DFT results

Task: estimate the HSE06 result for ordered Pd2Si0.25Ge0.75 (space group I4mm).
Answer: formation energy from the elements -0.70 eV/atom

Task: estimate the HSE06 result for LaZrAg2Sb2 (space group P-3m1).
Answer: formation energy from the elements -0.56 eV/atom

Task: estimate the LDA result for FePtP (space group P4/nmm) (remark: doubtful: it includes the strain energy of another functional's geometry).
Answer: formation energy from the elements -0.51 eV/atom

Task: estimate the r2SCAN result for HfNb3CN3 (space group P3m1).
Answer: formation energy from the elements -1.27 eV/atom

Task: estimate the vdW-DF2 result for Na2CuSnCl6 (space group R3).
Answer: formation energy from the elements -1.43 eV/atom

Task: estimate the LAK result for InAg3 (space group Pmmm) (remark: doubtful: it includes the strain energy of another functional's geometry).
Answer: formation energy from the elements 0.06 eV/atom

Q: What does PBEsol give for LaZrAs (space group P4/nmm)?
A: The formation energy from the elements is -1.02 eV/atom.

Task: estimate the HSE06 result for Pb2HgSeTe2 (space group Imm2).
Answer: formation energy from the elements -0.32 eV/atom

Task: estimate the PET-OMAD-S (machine-learned potential) result for Pb4GeS3Se2 (space group I4mm).
Answer: formation energy from the elements -0.46 eV/atom

Q: What does PET-OMAD-S (machine-learned potential) give for Mo2RhPt (space group P4/mmm)?
A: The formation energy from the elements is -0.27 eV/atom.

Q: What does r2SCAN give for CaLu2Au3 (space group P4/mmm)?
A: The formation energy from the elements is -0.90 eV/atom.

Q: What does PBEsol give for ZrAs (space group R3m)?
A: The formation energy from the elements is -1.19 eV/atom.

Task: estimate the TM result for TiNb2CN2 (space group Cm).
Answer: formation energy from the elements -1.01 eV/atom

Task: estimate the AM05 result for SrNb2O6 (space group C2/m).
Answer: formation energy from the elements -2.92 eV/atom

Task: estimate the PBEsol+SOC result for Pb3Ge5 (space group Amm2) (remark: doubtful: it includes the strain energy of another functional's geometry).
Answer: formation energy from the elements 0.26 eV/atom

Q: What does r2SCAN+D3(BJ) give for Ca2Ta2O7 (space group C2/m) (remark: doubtful: it includes the strain energy of another functional's geometry)?
A: The formation energy from the elements is -3.28 eV/atom.